{"compound": "NaH", "space_group": "Fm-3m", "system": "(001) surface, 12.0 Å film", "method": "DFT-PBEsol", "CBM depth below vacuum [eV]": 0.86}